When the MgHfO3(01-15) surface [R3c, #161] is calculated with r2SCAN, the surface energy per unit area is 1.90 J/m^2. When Bi2Au4O5 [Pnna, #52] is calculated with r2SCAN, the B0 is 55 GPa. We ran HSE06 on ordered Ga0.5Al0.5O [R-3m, #166] and found that its calculated band gap is 0.00 eV. We ran r2SCAN on CdSnP2 chalcopyrite and found that its largest principal effective mass of holes is 0.46 m₀, its VB1–VB2 splitting at the VBM is 0.12 eV, its minimum energy spacing between the highest and second-highest valence bands near the band edge is 0.05 eV and its abs(Ev↑ − Ev↓) is 0.00 eV. We ran r2SCAN on Y3GeSe2 [Immm, #71] and found that its crystal density is 5.59 g/cc, its E_hull (compound itself excluded from the hull) is -8 meV atom⁻¹, its cohesive energy (E_coh) is 5.37 eV per atom and its D(EF) is 0.27 per eV per atom. When Pb2CdO2Cl2 [C2/m] is calculated with r2SCAN+rVV10, the ΔHf is -1.43 eV per atom. We ran PBEsol+DMFT at 600 K with a fixed double counting on Sc2Mn3Cu9As7 [P-6] and found that its magnetic-ion contribution to the states at the poorer edge of the DMFT gap (0 if there is no gap or a wide band sets it) is 0.00 % and its DMFT average long-lived local moment per Mn atom is 3.75 Bohr magnetons. We ran r2SCAN on BaCrN2 [I-42d, #122] and found that its magnetic moment is 0.50 μB per atom.